{"formula": "the second transition state in the aqueous cleavage of the Hf-O bond of Hf(OH)3-OHf(OH)3 (a cluster model of HfO2) by HF2⁻", "case": "no further explicit waters, etchant at 1 mol/L, a path on which the metal first binds the new group; at this point: Hf-F forms", "xc": "ωB97M-V/SMD//B3LYP-D4", "Hf-O Wiberg bond order (bond to the leaving group)": 0.87, "net atomic charge of the hafnium centre from intrinsic atomic orbitals [e]": 1.78, "IAO charge on the leaving O [e]": -0.86, "Hf-F WBO (bond being formed)": 0.09}